compound, symmetry, theory, ΔHf [eV per atom]
LiMnGe2O6, C222, PBE+U, -2.07